Calculated properties

tetragonal Mg₂Pd [#139] by DFT-PBEsol → min. optical phonon freq. at Γ (imag. as negative) 170.7 cm-1, phonon resistivity ρph perpendicular to c at T = 300 K 5.099 micro-ohm cm, phonon-induced electrical resistivity in the c direction at 300 K 5.896 micro-ohm cm, e-ph coupling constant 0.228, electron MFP at 300 K 20.05 nm
tetragonal Cu₄Pd [#87], ε = +2.25% along [001], all other strain components zero by MACE-MPA-0 (machine-learned potential) → min. optical phonon freq. at Γ (imag. as negative) 125.0 cm-1
orthorhombic NO₄Rb₂Tl [#44] by DFT-PBEsol → min. optical phonon freq. at Γ (imag. as negative) 31.25 cm-1, mean high-frequency relative permittivity 3.749, directionally averaged long-wavelength refractive index 1.936
orthorhombic TeTi₅ [#65] by DFT-PBEsol → min. optical phonon freq. at Γ (imag. as negative) 127.7 cm-1
rhombohedral GeSbTe₃ [#160], ε = -2.4% along [1-100], all other strain components zero by DFT (LDA) → min. optical phonon freq. at Γ (imag. as negative) 51.16 cm-1
monoclinic AgCsKSb [#11], -2.4% isotropic strain within the (001) plane by DFT-PBEsol → min. optical phonon freq. at Γ (imag. as negative) 42.70 cm-1
orthorhombic GaPdSc [#63] by SevenNet-0 (machine-learned potential) → min. optical phonon freq. at Γ (imag. as negative) 51.53 cm-1
orthorhombic CoGe₄Mn₂NiY₂ [#21] by DFT (r2SCAN) → min. optical phonon freq. at Γ (imag. as negative) 54.78 cm-1